First-principles data

## Sc3Ir2Au (P4/mmm)
r²SCAN results
Sc 3d orbital occupancy per atom: 1.9
occupied Sc 3d band center relative to the Fermi level: -2.86 eV
Ir 5d orbital occupancy per atom: 8.1
occupied Ir 5d band center relative to the Fermi level: -3.09 eV
Au 5d orbital occupancy per atom: 9.6
occupied Au 5d band center relative to the Fermi level: -5.24 eV

## La5Al2As (I4/mcm)
r²SCAN results
As 4s orbital occupancy per atom: 1.6
occupied As 4s band center relative to the Fermi level: -10.68 eV
As 4p orbital occupancy per atom: 3.7
occupied As 4p band center relative to the Fermi level: -2.82 eV

## Ta$_2$MoB$_6$ (No. 191)
r²SCAN results
Ta 5d orbital occupancy per atom: 3.9
occupied Ta 5d band center relative to the Fermi level: -4.98 eV
Mo 4d orbital occupancy per atom: 5.2
occupied Mo 4d band center relative to the Fermi level: -3.96 eV
B 2p orbital occupancy per atom: 2.5
occupied B 2p band center relative to the Fermi level: -6.67 eV

## Ta$_4$AuSiC$_2$ (No. 187)
r²SCAN results
Ta 5d orbital occupancy per atom: 3.9
occupied Ta 5d band center relative to the Fermi level: -3.68 eV
Au 5d orbital occupancy per atom: 9.5
occupied Au 5d band center relative to the Fermi level: -4.99 eV
Si 3p orbital occupancy per atom: 2.9
occupied Si 3p band center relative to the Fermi level: -3.57 eV

## Hf$_2$Zr$_3$Sb$_3$ (No. 193)
r²SCAN results
Sb 5p orbital occupancy per atom: 3.5
occupied Sb 5p band center relative to the Fermi level: -4.11 eV

## AgIrTe4 (P2/m)
r2SCAN+rVV10 results
Ag 4d orbital occupancy per atom: 9.7
occupied Ag 4d band center relative to the Fermi level: -5.15 eV
Ir 5d orbital occupancy per atom: 8.1
occupied Ir 5d band center relative to the Fermi level: -3.09 eV
Te 5s orbital occupancy per atom: 1.9
occupied Te 5s band center relative to the Fermi level: -11.68 eV

## Ni2RuIr2 (Immm)
r²SCAN results
Ni 3d orbital occupancy per atom: 8.8
occupied Ni 3d band center relative to the Fermi level: -2.11 eV
Ru 4d orbital occupancy per atom: 7.2
occupied Ru 4d band center relative to the Fermi level: -3.49 eV
Ir 5d orbital occupancy per atom: 7.9
occupied Ir 5d band center relative to the Fermi level: -3.75 eV

## Ba$_2$Ti$_3$Ru$_4$O$_{18}$ (No. 14)
r²SCAN results
O 2p orbital occupancy per atom: 4.9
VBM-referenced center of mass of the occupied O 2p partial DOS: -3.33 eV

## K3BSe3 (C2/c)
r2SCAN+rVV10 results
K 3p orbital occupancy per atom: 6.0
VBM-referenced center of mass of the occupied K 3p partial DOS: -13.49 eV
B 2p orbital occupancy per atom: 2.3
Se 4p orbital occupancy per atom: 4.8
VBM-referenced center of mass of the occupied Se 4p partial DOS: -1.63 eV

## La6PtSn2 (P-62m)
r²SCAN results
Sn 5s orbital occupancy per atom: 1.4
occupied Sn 5s band center relative to the Fermi level: -6.93 eV
Sn 5p orbital occupancy per atom: 2.9
occupied Sn 5p band center relative to the Fermi level: -1.60 eV

## Na2ThBr6 (Pnnm)
r2SCAN+rVV10 results
Th 6d orbital occupancy per atom: 2.1
Th 5f orbital occupancy per atom: 0.6
VBM-referenced center of mass of the occupied Th 5f partial DOS: -0.72 eV
Br 4p orbital occupancy per atom: 5.4
VBM-referenced center of mass of the occupied Br 4p partial DOS: -1.06 eV

## KCuRhF$_6$ (No. 74)
r2SCAN+U results
F 2p orbital occupancy per atom: 5.6
VBM-referenced center of mass of the occupied F 2p partial DOS: -4.46 eV

## La4Ni (I4/m)
r²SCAN results
La 5d orbital occupancy per atom: 2.3
occupied La 5d band center relative to the Fermi level: -1.25 eV
La 4f orbital occupancy per atom: 0.1
occupied La 4f band center relative to the Fermi level: -1.00 eV
Ni 3d orbital occupancy per atom: 8.8
occupied Ni 3d band center relative to the Fermi level: -1.84 eV

## Hf$_3$Mn$_8$Al (No. 8)
r²SCAN results
Hf 5d orbital occupancy per atom: 3.3
occupied Hf 5d band center relative to the Fermi level: -2.00 eV
Mn 3d orbital occupancy per atom: 5.7
occupied Mn 3d band center relative to the Fermi level: -2.71 eV
Al 3p orbital occupancy per atom: 2.7
occupied Al 3p band center relative to the Fermi level: -3.10 eV

## LaIrPd$_2$Al$_4$ (No. 166)
r²SCAN results
La 5d orbital occupancy per atom: 2.1
occupied La 5d band center relative to the Fermi level: -1.62 eV
La 4f orbital occupancy per atom: 0.1
occupied La 4f band center relative to the Fermi level: -1.03 eV
Ir 5d orbital occupancy per atom: 8.2
occupied Ir 5d band center relative to the Fermi level: -3.61 eV

## hexagonal ScNi3CuB (P6/mmm, No. 191)
r²SCAN results
Sc 3d orbital occupancy per atom: 1.8
occupied Sc 3d band center relative to the Fermi level: -2.59 eV
Ni 3d orbital occupancy per atom: 8.8
occupied Ni 3d band center relative to the Fermi level: -2.41 eV
Cu 3d orbital occupancy per atom: 9.7
occupied Cu 3d band center relative to the Fermi level: -3.20 eV

## Ag$_7$Zn$_5$ (No. 12)
r²SCAN results
Ag 4d orbital occupancy per atom: 9.9
occupied Ag 4d band center relative to the Fermi level: -5.14 eV
Zn 3d orbital occupancy per atom: 10
occupied Zn 3d band center relative to the Fermi level: -7.81 eV

## GdY2Mg3HgAl2 (Amm2)
r²SCAN results
Gd 5d orbital occupancy per atom: 2.4
occupied Gd 5d band center relative to the Fermi level: -1.46 eV
Gd 4f orbital occupancy per atom: 7.0
occupied Gd 4f band center relative to the Fermi level: -5.39 eV
Y 4d orbital occupancy per atom: 2.3
occupied Y 4d band center relative to the Fermi level: -1.42 eV

## MgNi2SbO6 (R3)
r2SCAN+U results
Ni 3d orbital occupancy per atom: 8.1
occupied Ni 3d band center relative to the Fermi level: -3.29 eV
Sb 5s orbital occupancy per atom: 0.7
occupied Sb 5s band center relative to the Fermi level: -8.63 eV
Sb 5p orbital occupancy per atom: 1.0
occupied Sb 5p band center relative to the Fermi level: -5.45 eV

## Pt$_7$Ga$_2$Sn (No. 139)
r²SCAN results
Sn 5s orbital occupancy per atom: 1.4
occupied Sn 5s band center relative to the Fermi level: -8.35 eV
Sn 5p orbital occupancy per atom: 2.5
occupied Sn 5p band center relative to the Fermi level: -5.14 eV

## Zr$_5$AlPb$_3$ (No. 193)
r²SCAN results
Zr 4d orbital occupancy per atom: 3.1
occupied Zr 4d band center relative to the Fermi level: -1.59 eV
Al 3p orbital occupancy per atom: 2.2
occupied Al 3p band center relative to the Fermi level: -2.50 eV
Pb 6s orbital occupancy per atom: 1.4
occupied Pb 6s band center relative to the Fermi level: -9.15 eV

## ordered Ni$_3$Sn$_{0.5}$Ge$_{0.5}$ (No. 187)
r²SCAN results
Ge 4s orbital occupancy per atom: 1.5
occupied Ge 4s band center relative to the Fermi level: -9.73 eV
Ge 4p orbital occupancy per atom: 3.1
occupied Ge 4p band center relative to the Fermi level: -4.65 eV

## Ni$_2$Pd$_6$Au$_3$ (No. 2)
r²SCAN results
Ni 3d orbital occupancy per atom: 8.6
occupied Ni 3d band center relative to the Fermi level: -2.16 eV
Pd 4d orbital occupancy per atom: 9.4
occupied Pd 4d band center relative to the Fermi level: -2.46 eV
Au 5d orbital occupancy per atom: 9.7
occupied Au 5d band center relative to the Fermi level: -4.28 eV

## Pt7Al2Sn (I4/mmm)
r²SCAN results
Sn 5p orbital occupancy per atom: 2.5
occupied Sn 5p band center relative to the Fermi level: -5.01 eV

## PbAl$_2$Ti$_2$O$_8$ (No. 147)
r²SCAN results
Ti 3d orbital occupancy per atom: 2.0
VBM-referenced center of mass of the occupied Ti 3d partial DOS: -2.68 eV
O 2p orbital occupancy per atom: 5.0
VBM-referenced center of mass of the occupied O 2p partial DOS: -2.12 eV

## K3PrEr2Se6 (C2/m)
r2SCAN+rVV10 results
K 3p orbital occupancy per atom: 6.0
VBM-referenced center of mass of the occupied K 3p partial DOS: -13.13 eV
Pr 5d orbital occupancy per atom: 1.8
Er 5d orbital occupancy per atom: 1.8
Se 4p orbital occupancy per atom: 4.9
VBM-referenced center of mass of the occupied Se 4p partial DOS: -1.53 eV

## BaZn$_2$Ge$_2$ (No. 139)
r²SCAN results
Ge 4p orbital occupancy per atom: 3.8
occupied Ge 4p band center relative to the Fermi level: -2.93 eV

## YPd$_2$Zn$_2$ (No. 139)
r²SCAN results
Y 4d orbital occupancy per atom: 2.0
occupied Y 4d band center relative to the Fermi level: -2.52 eV
Pd 4d orbital occupancy per atom: 9.5
occupied Pd 4d band center relative to the Fermi level: -3.39 eV
Zn 3d orbital occupancy per atom: 10
occupied Zn 3d band center relative to the Fermi level: -7.43 eV

## MoPd$_9$Ag$_2$ (No. 123)
r²SCAN results
Mo 4d orbital occupancy per atom: 5.0
occupied Mo 4d band center relative to the Fermi level: -3.18 eV
Pd 4d orbital occupancy per atom: 9.3
occupied Pd 4d band center relative to the Fermi level: -2.68 eV
Ag 4d orbital occupancy per atom: 9.8
occupied Ag 4d band center relative to the Fermi level: -4.27 eV

## La$_3$AlSi$_2$ (No. 62)
r²SCAN results
La 5d orbital occupancy per atom: 2.2
occupied La 5d band center relative to the Fermi level: -1.63 eV
La 4f orbital occupancy per atom: 0.1
occupied La 4f band center relative to the Fermi level: -1.36 eV
Al 3p orbital occupancy per atom: 2.0
occupied Al 3p band center relative to the Fermi level: -2.99 eV

## Fr$_2$MnFe(CN)$_6$ (No. 225)
r²SCAN results
N 2p orbital occupancy per atom: 3.8
VBM-referenced center of mass of the occupied N 2p partial DOS: -4.51 eV

## PbZnMnF$_6$ (No. 163)
r2SCAN+U results
Mn 3d orbital occupancy per atom: 5.1
VBM-referenced center of mass of the occupied Mn 3d partial DOS: -1.77 eV
F 2p orbital occupancy per atom: 5.7
VBM-referenced center of mass of the occupied F 2p partial DOS: -4.37 eV